Computed values

Compound	Space group	Case	Theory	Density of states within about 0.2 eV of the Fermi level [states/eV per atom]	Energy relative to the unstrained cell [meV/atom]	Mean in-plane stress, positive in tension [GPa]
VCoGe₂	P4/nmm	+0.5% isotropic strain within the (001) plane	DFT-PBEsol	0.750	0.672	1.598